Simulation summary

According to r²SCAN+rVV10//rev-vdW-DF2, the surface reaction SiH(CH3)3_ads → Si(CH3)3_ads + H_ads on Ru(0001) with 5.9 × 10¹⁴ cm⁻² of preadsorbed CH3 (1.02 nm² of surface per periodic cell) (remark: the same calculation in rev-vdW-DF2 missed its lab check on clean surfaces' barriers; the clean surface's value is doubtful) has a ΔΔE_TS (covered − clean, each vs. gas phase) of 0.02 eV. According to RPBE//rev-vdW-DF2, the reaction Rh(EtCp)(cod)* → Rh(cod)* + (EtCp)* on Rh(211) precovered with 7.3 CO per nm² (1.78 nm² cell, cod: 1,5-cyclooctadiene) (remark: the clean surface was searched harder than the layer) has a ΔΔE_TS (covered − clean, each vs. gas phase) of 2.50 eV. According to rev-vdW-DF2, Mo(C6H6)(CO)3* → Mo(CO)3* + C6H6* on CO-precovered Mo(110) (9.1 CO/nm²) (1.75 nm² of surface per periodic cell) (remark: this method missed its lab check on clean surfaces' barriers; only an estimate, as no saddle converged; the clean surface's value is doubtful) has a ΔΔE_TS (covered − clean, each vs. gas phase) of 4.96 eV. According to optB88-vdW//rev-vdW-DF2, the reaction Ni(CH2CHCH2)(Cp)* → Ni(cyclo[CCHCHCHCH])(CH2CHCH2)* + H* on Ni-terminated δ-Ni2Si(100) (axes b < a < c) precovered with 5.7 CH3 per nm² (1.05 nm² of surface per periodic cell) (remark: the same calculation in rev-vdW-DF2 missed its lab check on clean surfaces' barriers; the layer rearranges into a higher form than its reference, and a lower one may exist; the barrier may be too low, as DFT didn't follow the whole path; it binds differently on the clean surface) has a ΔΔE_TS (covered − clean, each vs. gas phase) of 1.29 eV. At the optB88-vdW//rev-vdW-DF2 level, the reaction AlH(CH3)2* → Al(CH3)2* + H* on Al-terminated γ-TiAl(110) precovered with 17.5 F per nm² (1.37 nm² cell) (remark: the same calculation in rev-vdW-DF2 missed its lab check on clean surfaces' barriers; the layer has a lower arrangement that the search missed; the barrier may be too high, as the path starts above the reactants' lowest state; the surface itself rearranges; the layer rearranges into a higher form than its reference, and a lower one may exist; the search may have missed a lower arrangement of the layer; may include a further rebuilding of the surface; it binds differently on the clean surface) shows a ΔΔE_TS (covered − clean, each vs. gas phase) of 1.18 eV. At the rev-vdW-DF2 level, decomposition of adsorbed Ir(CH2CHCH2)3 to adsorbed Ir(CH2CHCH2)2 and adsorbed CH2CHCH2 on Ir(211) with 7.7 preadsorbed O atoms per nm² (1.82 nm² of surface per periodic cell) (remark: this method missed its lab check on clean surfaces' barriers; it binds differently on the clean surface) shows a ΔΔE_TS (covered − clean, each vs. gas phase) of 3.96 eV. At the optB88-vdW//rev-vdW-DF2 level, CoH(PF3)4* → Co(PF3)4* + H* on P-precovered Co/Si-terminated CoSi(100) (5.1 P/nm²) (1.56 nm² of surface per periodic cell) (remark: the same calculation in rev-vdW-DF2 missed its lab check on clean surfaces' barriers; it binds differently on the clean surface; the clean surface's cell may differ in width; the clean surface's value is doubtful) shows a ΔΔE_TS (covered − clean, each vs. gas phase) of 0.84 eV. According to optB88-vdW//rev-vdW-DF2, the reaction SiH4* → SiH3* + H* on Si-terminated TaSi2(10-12) precovered with 7.9 CH3O per nm² (1.53 nm² cell) (remark: the same calculation in rev-vdW-DF2 missed its lab check on clean surfaces' barriers; the layer has a lower arrangement that the search missed; the surface itself rearranges; counts from the reactant's rearranged layer; the top may be too high, as its layer is in a higher form than the reactant's; the search may have missed a lower arrangement of the layer; may include a further rebuilding of the surface; it binds differently on the clean surface) has a ΔΔE_TS (covered − clean, each vs. gas phase) of 0.83 eV. According to rev-vdW-DF2, the reaction Ni(tmeda)Cl2* + Al* → Ni(tmeda)Cl* + AlCl* on Al/Ni-terminated NiAl(110) precovered with 12.2 Al per nm² (1.64 nm² cell, tmeda: tetramethylethylenediamine) (remark: this method missed its lab check on clean surfaces' barriers; the surface itself rearranges; the clean surface was searched harder than the layer; the clean surface's cell may differ in width) has a ΔΔE_TS (covered − clean, each vs. gas phase) of -0.60 eV. According to r²SCAN+rVV10//rev-vdW-DF2, the reaction SiCl4* → SiCl3* + Cl* on Ni/Si-terminated NiSi(111) precovered with 1.9 (EtCp) per nm² (1.54 nm² of surface per periodic cell) (remark: the same calculation in rev-vdW-DF2 missed its lab check on clean surfaces' barriers; the clean surface's cell may differ in width) has a ΔΔE_TS (covered − clean, each vs. gas phase) of -0.02 eV. At the RPBE//rev-vdW-DF2 level, the reaction AlCl3* → AlCl2* + Cl* on Al-terminated θ-CuAl2(001) precovered with 1.1 iPr-amd per nm² (1.83 nm² cell, iPr-amd: N,N'-diisopropylacetamidinate) (remark: the clean surface's cell may differ in width) shows a ΔΔE_TS (covered − clean, each vs. gas phase) of 0.28 eV. At the rev-vdW-DF2 level, the reaction Ti(N(CH3)2)2Cl2* + Si* → Ti(N(CH3)2)2Cl* + SiCl* on Si-terminated C54-TiSi2(111) precovered with 8.8 Si per nm² (1.82 nm² of surface per periodic cell) (remark: this method missed its lab check on clean surfaces' barriers; the search may have missed a lower arrangement of the layer; the barrier may be too low, as DFT didn't follow the whole path; it binds differently on the clean surface; the clean surface's cell may differ in width) shows a ΔΔE_TS (covered − clean, each vs. gas phase) of 0.12 eV. According to rev-vdW-DF2, SiH4(a) → SiH3(a) + H(a) on Si-terminated NbSi2(10-12) predosed to a coverage of 6.5 Br atoms/nm² (1.53 nm² of surface per periodic cell) (remark: this method missed its lab check on clean surfaces' barriers; the surface itself rearranges; it binds differently on the clean surface) has a ΔΔE_TS (covered − clean, each vs. gas phase) of 1.22 eV.